Al9 Co2 Sr1 in P6/mmm, manganese dissolved at low concentration / DFT-r2SCAN (remark: it replaces Co; with a chemical potential of -1.75 eV for the replaced atom) / heat of solution from its element -0.30 eV